Relaxed structures from a DFT study of the aqueous equilibrium [Cu(C5H7O2)(H2O)4]⁺ + C5H7O2⁻ ⇌ [Cu(C5H7O2)2(H2O)] + 3 H2O; ligand, in any protonation state: acetylacetonate

They can include metastable forms and fragments. Learned potentials proposed many of the starting structures.

A dissolved species (10 C, 1 Cu, 16 H and 5 O atoms, doublet), relaxed in B3LYP-D4 in a continuum of water:
32
pbc="F F F"
Cu 0.131 -0.073 0.06
C -0.423 2.797 3.16
C -0.574 1.511 2.391
O 0.136 1.418 1.33
C -1.448 0.516 2.865
C -1.643 -0.739 2.262
C -2.577 -1.733 2.899
O -1.074 -1.131 1.184
H 0.634 2.924 3.449
H -1.051 2.822 4.059
H -0.684 3.644 2.505
H -1.995 0.724 3.783
H -3.359 -2.012 2.174
H -2.018 -2.651 3.143
H -3.047 -1.34 3.81
C 2.966 1.522 -2.69
C 2.022 0.534 -2.058
O 1.467 0.92 -0.971
C 1.813 -0.715 -2.67
C 0.989 -1.734 -2.161
C 0.884 -3.044 -2.897
O 0.296 -1.65 -1.088
H 3.775 1.757 -1.978
H 2.426 2.463 -2.889
H 3.402 1.146 -3.624
H 2.349 -0.917 -3.596
H -0.17 -3.224 -3.166
H 1.191 -3.862 -2.225
H 1.501 -3.064 -3.804
O -1.688 0.845 -1.253
H -1.706 1.807 -1.131
H -2.528 0.54 -0.875

A dissolved species (10 C, 1 Cu, 14 H and 4 O atoms, doublet), relaxed in B3LYP-D4 in a continuum of water:
29
pbc="F F F"
Cu 0.001 0 0
C -0.612 2.642 3.267
C -0.232 2.185 1.885
O -0.384 0.932 1.66
C 0.251 3.115 0.949
C 0.633 2.801 -0.366
C 1.135 3.886 -1.28
O 0.59 1.627 -0.88
H -0.464 3.721 3.404
H -1.669 2.389 3.453
H -0.011 2.092 4.009
H 0.335 4.153 1.265
H 1.154 4.867 -0.79
H 0.491 3.933 -2.174
H 2.15 3.627 -1.625
C 0.623 -2.644 -3.263
C 0.239 -2.186 -1.882
O 0.393 -0.933 -1.656
C -0.249 -3.115 -0.948
C -0.637 -2.8 0.365
C -1.148 -3.884 1.276
O -0.594 -1.626 0.879
H 0.465 -3.721 -3.404
H 0.032 -2.085 -4.007
H 1.683 -2.402 -3.443
H -0.334 -4.153 -1.264
H -1.162 -4.866 0.787
H -2.166 -3.625 1.61
H -0.513 -3.929 2.175

A dissolved species (10 C, 1 Cu, 18 H and 6 O atoms, doublet), relaxed in B3LYP-D4 in a continuum of water:
35
pbc="F F F"
Cu 0.003 -0.001 -0.004
C -3.999 -1.39 0.514
C -2.613 -1.273 -0.064
O -1.855 -0.408 0.495
C -2.243 -2.091 -1.147
C -0.987 -2.08 -1.781
C -0.732 -3.012 -2.937
O -0.007 -1.326 -1.456
H -4.606 -2.145 -0.002
H -3.926 -1.647 1.583
H -4.502 -0.411 0.45
H -2.99 -2.786 -1.528
H 0.125 -3.663 -2.696
H -0.449 -2.421 -3.823
H -1.604 -3.633 -3.176
C 4.002 1.395 -0.529
C 2.617 1.274 0.052
O 1.859 0.41 -0.508
C 2.249 2.089 1.138
C 0.996 2.073 1.778
C 0.744 2.999 2.939
O 0.016 1.318 1.454
H 4.506 0.416 -0.468
H 3.925 1.652 -1.598
H 4.608 2.15 -0.015
H 2.996 2.784 1.519
H 1.616 3.621 3.176
H -0.115 3.649 2.704
H 0.467 2.404 3.824
O -0.832 1.785 -1.623
O 0.838 -1.788 1.614
H 0.948 -2.578 1.062
H -0.027 2.102 -2.061
H -1.105 2.527 -1.062
H 0.076 -1.996 2.177

A dissolved species with 12 outer waters (10 C, 1 Cu, 42 H and 18 O atoms, doublet), relaxed in B3LYP-D4 in a continuum of water:
71
pbc="F F F"
Cu 0.298 0.067 0.063
C -3.613 -1.432 0.83
C -2.27 -1.295 0.172
O -1.556 -0.309 0.568
C -1.878 -2.211 -0.822
C -0.698 -2.122 -1.583
C -0.464 -3.088 -2.711
O 0.222 -1.252 -1.394
H -4.137 -2.345 0.52
H -3.486 -1.425 1.924
H -4.228 -0.555 0.57
H -2.577 -3.008 -1.071
H 0.522 -3.561 -2.589
H -0.439 -2.529 -3.66
H -1.243 -3.858 -2.766
C 4.42 1.037 -0.26
C 3.014 1.05 0.27
O 2.237 0.148 -0.211
C 2.637 1.99 1.242
C 1.407 1.993 1.923
C 1.196 2.938 3.073
O 0.427 1.209 1.658
H 4.866 0.047 -0.07
H 4.394 1.175 -1.353
H 5.046 1.814 0.195
H 3.387 2.712 1.559
H 2.005 3.675 3.155
H 0.23 3.451 2.957
H 1.147 2.356 4.008
O -0.186 1.844 -1.344
O 0.196 -3.384 1.507
H -0.429 -3.304 0.767
H 0.589 2.057 -1.921
H -0.4 2.657 -0.827
H -0.284 -2.977 2.273
O -3.628 1.426 3.64
H -4.294 0.723 3.601
H -3.483 1.694 2.697
O -2.863 2.057 1.11
H -3.513 2.049 0.364
H -2.354 1.224 0.98
O 1.981 2.156 -2.961
H 1.797 2.621 -3.791
H 2.018 1.191 -3.205
O 3.45 -3.812 -1.444
H 2.648 -4.131 -1.886
H 3.127 -3.372 -0.613
O 4.369 -1.666 -2.879
H 4.077 -2.454 -2.354
H 4.821 -1.096 -2.238
O -1.067 0.328 3.847
H -0.604 0.68 3.055
H -1.975 0.707 3.807
O 1.936 -0.497 -3.464
H 1.348 -0.812 -2.743
H 2.816 -0.901 -3.266
O -1.197 -2.359 3.62
H -1.169 -1.366 3.688
H -2.127 -2.568 3.443
O -1.015 3.895 0.272
H -1.486 4.601 -0.194
H -1.726 3.304 0.631
O -2.395 0.926 -2.624
H -2.381 1.274 -3.527
H -1.568 1.272 -2.199
O -4.46 1.871 -1.109
H -4.739 2.725 -1.473
H -3.743 1.553 -1.717
O 2.685 -2.484 0.786
H 2.592 -1.575 0.437
H 1.773 -2.75 1.061

A dissolved species with 12 outer waters (10 C, 1 Cu, 40 H and 17 O atoms, doublet), relaxed in B3LYP-D4 in a continuum of water:
68
pbc="F F F"
Cu 1.6 0.369 0.326
C 1.18 2.46 3.993
C 1 1.375 2.965
O 1.781 1.437 1.957
C 0.031 0.373 3.173
C -0.125 -0.763 2.367
C -1.063 -1.861 2.782
O 0.511 -0.966 1.268
H 2.216 2.437 4.366
H 0.485 2.357 4.836
H 1.03 3.44 3.51
H -0.574 0.435 4.076
H -1.751 -2.084 1.954
H -0.482 -2.778 2.978
H -1.635 -1.599 3.68
C 4.692 2.212 -1.98
C 3.614 1.233 -1.602
O 3.007 1.475 -0.497
C 3.322 0.158 -2.457
C 2.295 -0.781 -2.261
C 2.015 -1.817 -3.314
O 1.531 -0.818 -1.233
H 5.392 2.333 -1.138
H 4.232 3.196 -2.164
H 5.24 1.899 -2.877
H 3.914 0.068 -3.366
H 1.041 -1.589 -3.778
H 1.929 -2.808 -2.845
H 2.786 -1.835 -4.094
O -0.136 1.688 -0.46
H -0.135 2.564 -0.004
H -1.011 1.261 -0.281
O 0.237 1.936 -3.136
H -0.075 2.817 -3.388
H 0.111 1.889 -2.153
O 2.861 4.071 0.441
H 3.294 4.11 1.307
H 2.982 3.139 0.141
O -2.451 0.328 -0.195
H -2.986 0.226 0.632
H -3.06 0.631 -0.908
O -2.997 -4.584 1.386
H -2.535 -4.683 2.233
H -2.277 -4.41 0.721
O 0.136 4.125 0.754
H 1.12 4.183 0.659
H -0.214 4.858 0.226
O -3.936 -0.031 2.062
H -3.372 -0.027 2.85
H -4.235 -0.971 1.961
O -1.062 -4.157 -0.465
H -1.169 -3.268 -0.885
H -0.193 -4.078 -0.009
O -1.627 -0.021 -3.78
H -0.954 0.685 -3.632
H -1.435 -0.677 -3.071
O -4.818 -2.554 1.558
H -4.146 -3.282 1.51
H -5.502 -2.881 2.162
O -1.106 -1.63 -1.555
H -0.159 -1.397 -1.423
H -1.6 -1.008 -0.968
O -3.823 1.016 -2.489
H -3.872 1.969 -2.661
H -3.063 0.693 -3.039
O 1.378 -3.535 0.735
H 1.083 -2.615 0.933
H 1.532 -3.937 1.603
